Calculated properties

monoclinic HfO₂, complex of a hydrogen interstitial and a hydrogen interstitial, μ_tot(q = -1) = 1 μB, μ_tot(q = -2) = 0 μB, q = -2 in a metastable atomic configuration | HSE06 + one-dimensional multiphonon theory (remark: one charge is never the lowest (negative U); the pair isn't bound at some charges; one vibration describes it poorly; the host also self-traps holes; other routes probably dominate; depends on where the coupling is taken; such values missed their lab check badly, and real capture can be far faster) | direct multiphonon capture cross-section at 300 K (hole capture at charge -2) 7.4e-23 cm² | direct multiphonon capture cross-section at 150 K (hole capture at charge -2) 5.1e-23 cm² | direct multiphonon capture cross-section at 450 K (hole capture at charge -2) 2e-22 cm² | direct multiphonon capture coefficient at 300 K (hole capture at charge -2) 4.9e-16 cm³/s | activation energy of the capture cross-section near 300 K (hole capture at charge -2) 0.04 eV